formula & space group & method & remark & mean density of states in a window of roughly ±0.2 eV centred on E$_{F}$ [states/eV per atom] & Fermi velocity averaged over the Fermi surface [10⁵ m/s] \\
\hline
PbIn$_{3}$ & Pm$\bar{3}$m & rSCAN & doubtful & 0.384 & 10.65 \\